Computed values

| Crystal | System | Functional | Remark | ⁶⁷Zn quadrupolar coupling constant C_Q [MHz] |
|---|---|---|---|---|
| underdense amorphous InGaZnO₄ of density 5.24 g/cm³ | Zn atom (bonded to 4 O; 2.47 Å from the defect) at interstitial H (charge +1; as a hydroxyl; nearest metals Zn at 2.4 Å, Zn at 2.5 Å, In at 2.7 Å, Ga at 3.5 Å and In at 3.6 Å) | HSE06 on r2SCAN geometries | such values missed their lab check; a learned potential made the glass | 20.2 |